{"formula": "TiTe2(0001)/NaF(100)", "xc": "r2SCAN+rVV10 with HSE06 band edges", "remark": "this method failed a lab check: a barrier's change between two metals on one substrate", "Schottky barrier to the conduction band [eV]": 5.10, "Schottky barrier to the valence band [eV]": 3.73}
{"formula": "MgTe2O5(110) deposited on InN(11-20), fit 2", "xc": "r2SCAN+rVV10 with HSE06 band edges", "VBM of MgTe2O5 relative to InN [eV]": 0.420, "CBM of MgTe2O5 relative to InN [eV]": 3.01}